Simulation summary

Task: estimate the LAK result for ferroelectric lithium tantalate (R3c) (shear strain of +3.38% between the [0001] and [11-20] directions).
Answer: me* 0.92 m_0

Q: What does vdW-DF3-opt1 give for tetragonal AgPbSeF (P4/nmm) (remark: doubtful)?
A: The me* is 0.33 m_0.

Q: What does vdW-DF-cx give for 2H-YCuO2 (under biaxial strain of -4.5% in the (0001) plane)?
A: The me* is 0.66 m_0.

Task: estimate the r²SCAN result for rhombohedral Sr3SiN3 (R-3) (remark: doubtful: the gap is so narrow that the bands may be inverted).
Answer: me* 1.49 m_0

Q: What does mTASK give for orthorhombic NaGaSe2 (Ibam)?
A: The me* is 0.37 m_0.

Q: What does HSE06+D3(BJ) give for monoclinic C6H8N2O2 (P21/c) ((001) plane strained biaxially by +2.4%, remaining dimensions unchanged)?
A: The me* is 2.63 m_0.

Q: What does r²SCAN+D3(BJ) give for rhombohedral CAl4Cl6O (R3m)?
A: The me* is 1.48 m_0.

Task: estimate the r²SCAN result for monoclinic Li2CuAsS4 (Pc).
Answer: me* 0.89 m_0

Task: estimate the HSE06 result for orthorhombic MgHg2ZnTe4 (Pmm2).
Answer: me* 0.08 m_0

Q: What does HSE03 give for orthorhombic CFN (Imm2)?
A: The me* is 0.77 m_0.

Task: estimate the LAK result for orthorhombic ordered K0.2Na0.8I (Immm).
Answer: me* 0.30 m_0

Q: What does TASK give for In5GaP3Sb3 (Pmm2)?
A: The me* is 0.05 m_0.